{"compound": "Sc₄TiO₄Se₄ (100) surface", "space_group": "C2/m", "system": "19.7-Å-thick slab", "method": "PBEsol", "surface energy per unit area [J/m^2]": 0.9}
{"compound": "NiWO₄ (010) surface", "space_group": "P2/c", "system": "11.2-Å-thick slab", "method": "HSE06", "remark": "not the ground state", "surface energy per unit area [J/m^2]": 0.9}
{"compound": "CsKCd2P2", "space_group": "P-3m1", "system": "(11-20) surface, 6.6 Å film", "method": "r2SCAN", "surface energy per unit area [J/m^2]": 0.5}
{"compound": "Nb4NiP", "space_group": "P4/mcc", "system": "(101) surface, 5.8 Å film", "method": "PBEsol", "surface energy per unit area [J/m^2]": 2.6}